Simulation summary

Q: What does PBE0-D3(BJ)/SMD//B3LYP-D4 give for the aqueous cleavage of the Si-N bond of SiF3-N(SiH3)2 (a cluster model of silicon nitride) by water (2 further explicit waters, in pure water, associative path) (remark: this method missed its lab check; the change with temperature is unreliable; ωB97M-V's Si-N barriers are far below those from measured etch rates)?
A: The log10(k_Eyring/s⁻¹) per bond at 80 °C in pure water is 4.2 and the log10(k_Eyring/s⁻¹) per bond at 160 °C in pure water is 4.1.

Q: What does r2SCAN on PBEsol geometries give for random substitution of aluminum by zinc in intermetallic Al₃Sc (#221) (2.9 per 100 lattice sites, or 4% of the Al sites)?
A: The approximate relative contribution of scandium to the PDOS at EF is 72 %, the approximate relative contribution of aluminum to the PDOS at EF is 26 % and the approximate relative contribution of zinc to the PDOS at EF is 2 %.

Task: estimate the HSE06 on r2SCAN geometries result for Se on Ge's site at the 30° Shockley partial in Ge (Fd-3m) (Burgers vector 1/6⟨112⟩, line along ⟨110⟩, glide plane (111), core structure: glide set, with its core atoms paired along the line, one defect per 16.1 Å of line) (remark: the same calculation in r2SCAN missed its lab check in Si; an electronic state is unsure).
Answer: Eb to the dislocation (Eb > 0 attractive), EF at midgap, q_core = 0, q_bulk = +1 0.98 eV and segregation energy to the dislocation for charge state 0, sign chosen so that positive means attraction 1.23 eV

Task: estimate the ωB97M-V/SMD//B3LYP-D4 result for the aqueous cleavage of the Si-O bond of Si(OH)3-OAs(OH)2 (a cluster model of arsenic-doped oxide) by water (helped by NH3) (3 further explicit waters, etchant at 1 mol/L, an alternative to the lowest path found, associative path) (remark: this method missed its lab check).
Answer: Δ‡G at 25 °C (greatest increase from the reactants or any preceding local minimum) 69.1 kJ/mol

Task: estimate the r2SCAN result for an In atom (bonded to 5 O; 3.73 Å from the defect) at an O vacancy (charge +2; the missing O was bonded to 2 In and 1 Zn; nearest metals Zn at 2.2 Å, In at 2.6 Å, In at 2.6 Å, Zn at 2.9 Å and In at 3.1 Å) in amorphous 3:1:2 indium-gallium-zinc oxide (remark: not checked against measurements; a learned potential made the glass; without the cell's charged background, about 0.2 eV higher per unit of positive charge; with the core hole its sign may differ).
Answer: In 1s binding energy shift in the initial-state approximation, relative to the In mean in the pristine film 0.27 eV and ΔEB(In 1s, initial state) with respect to the same site in the defect-free cell 0.10 eV

Q: What does PBE0-D3(BJ) on r2SCAN+rVV10 geometries give for the reaction Si-O + H2 → Si-H + H-O of one molecule with one Si-O bond in BSG (Si₃₀B₈O₇₂, B:Si = 4:15) (at one 1.63 Å bond picked as typical, with the attacked Si bonded to 4 O, and the leaving O to 2 Si at an angle of 126° to the bond) (remark: not checked against measurements; the glass is a bond-switching model)?
A: The reactant complex energy with respect to the isolated molecule and the empty glass is -0.07 eV.

Task: estimate the ωB97X-D3(BJ) result for the post-reaction complex of the gas-phase protolysis Ta(N(CH₃)₂)5 + HCOOH → Ta(N(CH₃)₂)4(HCOO) + HN(CH₃)₂ (singlet).
Answer: entropy difference ΔS vs. free reactants (298 K, 1 bar) -189.2 J/(mol K) and sum of Hirshfeld atomic charges Σq over the fragment from reactant 1 0.19 e

Task: estimate the r2SCAN result for Cl diffusing interstitially in sinoite (Si₂N₂O) (path: the lowest for long-range travel along one line, charge +1) (remark: not checked against measurements).
Answer: migration barrier at a hydrostatic volumetric strain of -1.5% 0.746 eV, migration barrier at a hydrostatic volumetric strain of +1.5% 0.764 eV, migration energy at -2% biaxial strain in the (001) plane 0.845 eV, migration energy at +2% biaxial strain in the (001) plane 0.664 eV, Em under [100] uniaxial stress at -1% strain 0.751 eV and Em under [100] uniaxial stress at +1% strain 0.756 eV

Q: What does HSE06-D3(BJ)//r2SCAN+rVV10 give for the etch step (*O)SiF3 + HCl(g) + NH3(g) → *OH + NH3(g) + SiClF3(g) (HCl breaking the last Si-O back bond, with NH3 as the proton's relay; once the site has reacted with 1 HF) on hydroxylated α-quartz SiO₂(0001) (9.7 geminal silanols/nm²) (1.44 nm² cell) (remark: not checked against measurements; a proton is already shared or passed in the adsorbed state)?
A: The total adsorption energy of the two co-adsorbed reactants (negative for exothermic adsorption) is -1.44 eV.

Task: estimate the r2SCAN on HSE06 geometries result for a defect pair of an O vacancy and a F-on-O substitution in tetragonal GeO₂ (charge 0, spin 1/2, about C2v symmetry, nucleus: Ge with 4 O at 1.87 to 1.99 Å, with the most spin, mean of 2 alike).
Answer: CQ(⁷³Ge) 53.2 MHz and integrated spin magnetization in the atom's Voronoi volume 0.266 electrons

Task: estimate the DD-r2SCAN result for a defect pair of a F interstitial defect and Si on the C site in 4H-SiC (on the hexagonal site of C, net spin 0 μB at charge +1 and 1 μB at charge 0, in a metastable form at charge +1) (remark: one charge is never the lowest (negative U); from an extrapolated curve; such values missed their lab check).
Answer: lattice relaxation energy in charge state 0, starting from the relaxed structure of charge state +1 2.25 eV

Q: What does PBEsol on r2SCAN geometries give for vacancy-assisted Sc migration in iridium oxide IrO₂ (#136) (on Ir's site, paired with a vacancy of Ir) (remark: the same calculation in r2SCAN missed its lab check)?
A: The diffusion activation energy at constant vacancy concentration is 4.59 eV.